First-principles data

At the DFT (PBEsol) level, Ge1 O5 W1 [Amm2] shows a D(E) averaged from about 0.2 eV below to about 0.2 eV above EF of 0.124 states/eV per atom.